Task: estimate the r2SCAN result for an O atom (bonded to 2 Ga and 1 Zn; 2.55 Å from the defect) at interstitial H (charge +1; as a hydroxyl; nearest metals In at 2.7 Å, Ga at 2.7 Å, In at 2.8 Å, In at 2.8 Å and Ga at 3.2 Å) in a-InGaZnO (In:Ga:Zn = 4:2:3) (remark: not checked against measurements; a learned potential made the glass; without the cell's charged background, about 0.2 eV higher per unit of positive charge; with the core hole its sign may differ).
Answer: initial-state O 1s binding energy relative to the average for oxygen in the defect-free film 0.02 eV and initial-state O 1s core-level binding energy shift relative to the same atom in the defect-free structure 0.14 eV

Task: estimate the r2SCAN result for an O atom (bonded to 1 Ga and 3 Zn; 2.88 Å from the defect) at an O vacancy holding one H (charge +1; as H on metal; the missing O was bonded to 1 Ga and 2 Zn; nearest metals Ga at 1.5 Å, Zn at 2.0 Å, Zn at 2.6 Å, Ga at 2.9 Å and Ga at 2.9 Å) in InGaZnO4 (amorphous, quench rate = 3 K/ps) (remark: not checked against measurements; a learned potential made the glass; includes a lasting rearrangement of the glass; without the cell's charged background, about 0.2 eV higher per unit of positive charge; with the core hole its sign may differ).
Answer: initial-state O 1s binding energy relative to the average for oxygen in the defect-free film 0.21 eV and initial-state O 1s core-level binding energy shift relative to the same atom in the defect-free structure -0.05 eV

Task: estimate the r2SCAN result for an O atom (bonded to 2 In and 1 Zn; 3.66 Å from the defect) at an O vacancy (charge +2; the missing O was bonded to 1 In, 1 Ga and 2 Zn; nearest metals Zn at 2.0 Å, Ga at 2.1 Å, In at 2.3 Å, Zn at 2.8 Å and Zn at 3.0 Å) in a-InGaZnO (In:Ga:Zn = 5:1:6) (remark: not checked against measurements; a learned potential made the glass; without the cell's charged background, about 0.2 eV higher per unit of positive charge; with the core hole its sign may differ).
Answer: initial-state O 1s binding energy relative to the average for oxygen in the defect-free film 0.10 eV and initial-state O 1s core-level binding energy shift relative to the same atom in the defect-free structure 0.19 eV

Task: estimate the r2SCAN result for an O atom (bonded to 3 Ga; 3.28 Å from the defect) at interstitial H (charge -1; as a hydroxyl; nearest metals Ga at 2.6 Å, Ga at 2.6 Å, Ga at 2.7 Å, Ga at 2.8 Å and Ga at 2.8 Å) in amorphous In-Ga oxide (In:Ga = 1:5) (remark: not checked against measurements; a learned potential made the glass; metals trap two of the electrons, and in HSE06 such forms are almost never as stable as charge +1; includes a lasting rearrangement of the glass; without the cell's charged background, about 0.2 eV higher per unit of positive charge; with the core hole its sign may differ).
Answer: initial-state O 1s binding energy relative to the average for oxygen in the defect-free film -0.09 eV and initial-state O 1s core-level binding energy shift relative to the same atom in the defect-free structure 0.01 eV

Q: What does r2SCAN give for an O atom (bonded to 1 In and 3 Zn; 3.33 Å from the defect) at an O vacancy (charge 0; the missing O was bonded to 1 In, 1 Ga and 1 Zn; nearest metals In at 1.9 Å, Zn at 2.0 Å, Ga at 2.0 Å, Zn at 3.2 Å and Zn at 3.3 Å) in a-InGaZnO (In:Ga:Zn = 1:1:4) (remark: not checked against measurements; a learned potential made the glass; it may ionize in a larger cell; with the core hole its sign may differ)?
A: The initial-state O 1s binding energy relative to the average for oxygen in the defect-free film is 0.02 eV and the initial-state O 1s core-level binding energy shift relative to the same atom in the defect-free structure is -0.17 eV.

Q: What does r2SCAN give for an O atom (bonded to 3 In and 1 Zn; 2.29 Å from the defect) at interstitial H (charge -1; as H on metal; nearest metals In at 1.9 Å, In at 2.0 Å, In at 2.2 Å, In at 3.2 Å and Zn at 3.3 Å) in a-In-Zn-O (cation ratio In:Zn = 5:1) (remark: not checked against measurements; a learned potential made the glass; usually not the lowest form at this charge; without the cell's charged background, about 0.2 eV higher per unit of positive charge; with the core hole its sign may differ)?
A: The initial-state O 1s binding energy relative to the average for oxygen in the defect-free film is 0.06 eV and the initial-state O 1s core-level binding energy shift relative to the same atom in the defect-free structure is -0.49 eV.

Task: estimate the r2SCAN result for an O atom (bonded to 3 Ga; 3.70 Å from the defect) at interstitial H (charge -1; as a hydroxyl; nearest metals Ga at 2.5 Å, Zn at 2.5 Å, Ga at 2.6 Å, In at 3.0 Å and Zn at 3.4 Å) in a-InGaZnO (In:Ga:Zn = 1:3:2) (remark: not checked against measurements; a learned potential made the glass; metals trap two of the electrons, and in HSE06 such forms are almost never as stable as charge +1; without the cell's charged background, about 0.2 eV higher per unit of positive charge; with the core hole its sign may differ).
Answer: initial-state O 1s binding energy relative to the average for oxygen in the defect-free film 0.61 eV and initial-state O 1s core-level binding energy shift relative to the same atom in the defect-free structure -0.15 eV

Q: What does r2SCAN give for an O atom (bonded to 2 In and 1 Ga; 3.86 Å from the defect) at interstitial H (charge +1; as a hydroxyl; nearest metals Ga at 2.4 Å, In at 2.6 Å, In at 2.9 Å, Zn at 3.0 Å and Ga at 3.1 Å) in a-InGaZnO (In:Ga:Zn = 2:3:1) (remark: not checked against measurements; a learned potential made the glass; includes a lasting rearrangement of the glass; without the cell's charged background, about 0.2 eV higher per unit of positive charge; with the core hole its sign may differ)?
A: The initial-state O 1s binding energy relative to the average for oxygen in the defect-free film is -0.37 eV and the initial-state O 1s core-level binding energy shift relative to the same atom in the defect-free structure is 0.04 eV.

Task: estimate the r2SCAN result for an O atom (bonded to 2 In and 2 Zn; 3.49 Å from the defect) at an O vacancy holding one H (charge +1; as H on metal; the missing O was bonded to 3 In and 1 Zn; nearest metals Zn at 1.8 Å, In at 2.2 Å, In at 2.4 Å, In at 2.6 Å and In at 3.2 Å) in amorphous In-Ga-Zn oxide (In:Ga:Zn = 2:1:2) (remark: not checked against measurements; a learned potential made the glass; without the cell's charged background, about 0.2 eV higher per unit of positive charge; with the core hole its sign may differ).
Answer: initial-state O 1s binding energy relative to the average for oxygen in the defect-free film -0.04 eV and initial-state O 1s core-level binding energy shift relative to the same atom in the defect-free structure 0.03 eV

Q: What does r2SCAN give for an O atom (bonded to 2 In and 2 Zn; 3.30 Å from the defect) at an O vacancy (charge +2; the missing O was bonded to 2 In and 1 Zn; nearest metals Zn at 2.2 Å, In at 2.3 Å, In at 2.7 Å, Zn at 3.2 Å and In at 3.3 Å) in a-InGaZnO (In:Ga:Zn = 5:1:3) (remark: not checked against measurements; a learned potential made the glass; without the cell's charged background, about 0.2 eV higher per unit of positive charge; with the core hole its sign may differ)?
A: The initial-state O 1s binding energy relative to the average for oxygen in the defect-free film is -0.32 eV and the initial-state O 1s core-level binding energy shift relative to the same atom in the defect-free structure is 0.09 eV.

Task: estimate the r2SCAN result for an O atom (bonded to 3 In and 1 Zn; 2.70 Å from the defect) at interstitial H (charge -1; as H on metal; nearest metals Zn at 1.8 Å, In at 1.8 Å, Ga at 2.3 Å, Zn at 2.6 Å and In at 3.5 Å) in a-InGaZnO (In:Ga:Zn = 3:1:2) (remark: not checked against measurements; a learned potential made the glass; usually not the lowest form at this charge; without the cell's charged background, about 0.2 eV higher per unit of positive charge; with the core hole its sign may differ).
Answer: initial-state O 1s binding energy relative to the average for oxygen in the defect-free film 0.37 eV and initial-state O 1s core-level binding energy shift relative to the same atom in the defect-free structure -0.27 eV

Q: What does r2SCAN give for an O atom (neighbours Ga at 1.85 Å (which has 4 O), Zn at 1.97 Å (3 O), Zn at 2.06 Å (3 O), Zn at 2.09 Å (5 O); 2.75 Å from the defect) at an O vacancy (charge 0; the missing O was bonded to 1 Ga and 2 Zn; nearest metals Ga at 1.5 Å, Zn at 1.6 Å, Zn at 2.0 Å, Ga at 3.1 Å and Zn at 3.6 Å) in a-Ga-Zn-O (cation ratio Ga:Zn = 1:2) (remark: not checked against measurements; a learned potential made the glass; with the core hole its sign may differ)?
A: The initial-state O 1s binding energy relative to the average for oxygen in the defect-free film is -0.20 eV and the initial-state O 1s core-level binding energy shift relative to the same atom in the defect-free structure is 0.25 eV.

Q: What does r2SCAN give for an O atom (bonded to 3 In and 1 Zn; 3.89 Å from the defect) at an O vacancy holding two H (charge 0; as two H on metals; the missing O was bonded to 1 In and 2 Zn; nearest metals Zn at 2.2 Å, In at 2.2 Å, Zn at 2.4 Å, In at 2.9 Å and Zn at 3.2 Å) in a-InGaZnO (In:Ga:Zn = 2:1:3) (remark: not checked against measurements; a learned potential made the glass; with the core hole its sign may differ)?
A: The initial-state O 1s binding energy relative to the average for oxygen in the defect-free film is 0.24 eV and the initial-state O 1s core-level binding energy shift relative to the same atom in the defect-free structure is 0.07 eV.

Task: estimate the r2SCAN result for an O atom (bonded to 2 In and 1 Ga; 3.05 Å from the defect) at interstitial H (charge -1; as a hydroxyl; nearest metals In at 2.5 Å, In at 2.6 Å, In at 2.6 Å, Ga at 2.9 Å and In at 3.0 Å) in a-InGaZnO (In:Ga:Zn = 1:2:1) (remark: not checked against measurements; a learned potential made the glass; it may ionize in a larger cell; metals trap two of the electrons, and in HSE06 such forms are almost never as stable as charge +1; includes a lasting rearrangement of the glass; without the cell's charged background, about 0.2 eV higher per unit of positive charge; with the core hole its sign may differ).
Answer: initial-state O 1s binding energy relative to the average for oxygen in the defect-free film -0.31 eV and initial-state O 1s core-level binding energy shift relative to the same atom in the defect-free structure -0.02 eV

Q: What does r2SCAN give for an O atom (bonded to 4 Zn; to 3 Zn without the defect; 3.60 Å from the defect) at interstitial H (charge +1; as a hydroxyl; nearest metals Zn at 2.5 Å, Zn at 2.5 Å, In at 2.7 Å, In at 2.9 Å and Zn at 3.1 Å) in amorphous In-Zn oxide (In:Zn = 1:2) (remark: not checked against measurements; a learned potential made the glass; includes a lasting rearrangement of the glass; without the cell's charged background, about 0.2 eV higher per unit of positive charge; with the core hole its sign may differ)?
A: The initial-state O 1s binding energy relative to the average for oxygen in the defect-free film is -0.01 eV and the initial-state O 1s core-level binding energy shift relative to the same atom in the defect-free structure is 0.27 eV.

Task: estimate the r2SCAN result for an O atom (bonded to 1 In and 3 Zn; 2.49 Å from the defect) at an O vacancy (charge +2; the missing O was bonded to 2 In and 2 Zn; nearest metals In at 1.6 Å, Zn at 2.8 Å, In at 2.8 Å, Zn at 3.2 Å and Zn at 3.2 Å) in a-In-Zn-O (cation ratio In:Zn = 1:3) (remark: not checked against measurements; a learned potential made the glass; includes a lasting rearrangement of the glass; without the cell's charged background, about 0.2 eV higher per unit of positive charge; with the core hole its sign may differ).
Answer: initial-state O 1s binding energy relative to the average for oxygen in the defect-free film 0.39 eV and initial-state O 1s core-level binding energy shift relative to the same atom in the defect-free structure 0.21 eV

Q: What does r2SCAN give for an O atom (neighbours Ga at 1.88 Å (which has 5 O), In at 2.03 Å (5 O), In at 2.15 Å (6 O); 2.77 Å from the defect) at interstitial H (charge -1; as H on metal; nearest metals Zn at 1.8 Å, In at 1.8 Å, In at 2.8 Å, Ga at 2.9 Å and In at 3.0 Å) in a-InGaZnO (In:Ga:Zn = 4:1:1) (remark: not checked against measurements; a learned potential made the glass; usually not the lowest form at this charge; without the cell's charged background, about 0.2 eV higher per unit of positive charge; with the core hole its sign may differ)?
A: The initial-state O 1s binding energy relative to the average for oxygen in the defect-free film is -0.23 eV and the initial-state O 1s core-level binding energy shift relative to the same atom in the defect-free structure is -0.51 eV.

Task: estimate the r2SCAN result for an O atom (bonded to 1 In and 3 Zn; 3.89 Å from the defect) at interstitial H (charge +1; as a hydroxyl; nearest metals Zn at 2.3 Å, In at 2.6 Å, In at 2.8 Å, Ga at 2.8 Å and Zn at 3.3 Å) in a-InGaZnO (In:Ga:Zn = 1:1:2) (remark: not checked against measurements; a learned potential made the glass; without the cell's charged background, about 0.2 eV higher per unit of positive charge; with the core hole its sign may differ).
Answer: initial-state O 1s binding energy relative to the average for oxygen in the defect-free film 0.00 eV and initial-state O 1s core-level binding energy shift relative to the same atom in the defect-free structure 0.02 eV

Q: What does r2SCAN give for an O atom (bonded to 1 In and 2 Ga; 3.30 Å from the defect) at interstitial H (charge -1; as a hydroxyl; nearest metals Ga at 2.3 Å, Ga at 2.6 Å, Ga at 2.7 Å, In at 2.8 Å and Ga at 3.1 Å) in a-In-Ga-O (cation ratio In:Ga = 1:2) (remark: not checked against measurements; a learned potential made the glass; metals trap two of the electrons, and in HSE06 such forms are almost never as stable as charge +1; includes a lasting rearrangement of the glass; without the cell's charged background, about 0.2 eV higher per unit of positive charge; with the core hole its sign may differ)?
A: The initial-state O 1s binding energy relative to the average for oxygen in the defect-free film is 0.44 eV and the initial-state O 1s core-level binding energy shift relative to the same atom in the defect-free structure is 0.53 eV.

Task: estimate the r2SCAN result for an O atom (bonded to 2 In and 1 Ga; 1.78 Å from the defect) at interstitial H (charge -1; as a hydroxyl; nearest metals In at 2.6 Å, In at 2.8 Å, In at 2.9 Å, Ga at 3.0 Å and In at 3.1 Å) in a-InGaZnO (In:Ga:Zn = 2:2:1) (remark: not checked against measurements; a learned potential made the glass; the structure isn't a minimum in HSE06; metals trap two of the electrons, and in HSE06 such forms are almost never as stable as charge +1; includes a lasting rearrangement of the glass; without the cell's charged background, about 0.2 eV higher per unit of positive charge; with the core hole its sign may differ).
Answer: initial-state O 1s binding energy relative to the average for oxygen in the defect-free film -0.16 eV and initial-state O 1s core-level binding energy shift relative to the same atom in the defect-free structure 0.17 eV

Task: estimate the r2SCAN result for an O atom (bonded to 1 Ga and 2 Zn; to 2 Ga and 2 Zn without the defect; 3.97 Å from the defect) at an O vacancy (charge +2; the missing O was bonded to 1 Ga and 3 Zn; nearest metals Zn at 2.1 Å, Zn at 2.4 Å, Ga at 2.5 Å, Ga at 2.9 Å and Zn at 3.2 Å) in amorphous In-Ga-Zn oxide (In:Ga:Zn = 1:3:6) (remark: not checked against measurements; a learned potential made the glass; the structure isn't a minimum in HSE06; includes a lasting rearrangement of the glass; without the cell's charged background, about 0.2 eV higher per unit of positive charge; with the core hole its sign may differ).
Answer: initial-state O 1s binding energy relative to the average for oxygen in the defect-free film 0.07 eV and initial-state O 1s core-level binding energy shift relative to the same atom in the defect-free structure -0.10 eV

Q: What does r2SCAN give for an O atom (bonded to 4 In; 2.67 Å from the defect) at an O vacancy (charge 0; the missing O was bonded to 3 In; nearest metals In at 1.7 Å, In at 1.8 Å, In at 2.8 Å, In at 3.3 Å and In at 3.7 Å) in amorphous In-Zn oxide (In:Zn = 2:1) (remark: not checked against measurements; a learned potential made the glass; with the core hole its sign may differ)?
A: The initial-state O 1s binding energy relative to the average for oxygen in the defect-free film is 0.57 eV and the initial-state O 1s core-level binding energy shift relative to the same atom in the defect-free structure is -0.12 eV.

Task: estimate the r2SCAN result for an O atom (neighbours Ga at 1.83 Å (which has 4 O), Zn at 1.95 Å (4 O), Ga at 1.96 Å (3 O); 2.96 Å from the defect) at an O vacancy holding one H (charge -1; as H on metal; the missing O was bonded to 1 In and 2 Ga; nearest metals Ga at 1.5 Å, In at 1.6 Å, Ga at 2.3 Å, Ga at 3.3 Å and Zn at 3.6 Å) in a-InGaZnO (In:Ga:Zn = 1:4:1) (remark: not checked against measurements; a learned potential made the glass; metals trap two of the electrons, and in HSE06 such forms are almost never as stable as charge +1; without the cell's charged background, about 0.2 eV higher per unit of positive charge; with the core hole its sign may differ).
Answer: initial-state O 1s binding energy relative to the average for oxygen in the defect-free film 0.41 eV and initial-state O 1s core-level binding energy shift relative to the same atom in the defect-free structure -0.34 eV

Q: What does r2SCAN give for an O atom (bonded to 3 In and 1 Ga; 3.03 Å from the defect) at an O vacancy (charge 0; the missing O was bonded to 2 In and 1 Ga; nearest metals In at 1.7 Å, In at 1.8 Å, Ga at 2.2 Å, In at 3.6 Å and Zn at 3.8 Å) in a-InGaZnO (In:Ga:Zn = 10:1:1) (remark: not checked against measurements; a learned potential made the glass; it may ionize in a larger cell; with the core hole its sign may differ)?
A: The initial-state O 1s binding energy relative to the average for oxygen in the defect-free film is 0.03 eV and the initial-state O 1s core-level binding energy shift relative to the same atom in the defect-free structure is 0.14 eV.